[RPBE] diffusion of the pair of substitutional Al and a vacancy on Si sites along the Σ5 (310)[001] symmetric tilt grain boundary in fluorite CoSi2 (remark: not checked against measurements): segregation energy relative to the same defect in bulk CoSi2 (negative = favourable) = -1.64 eV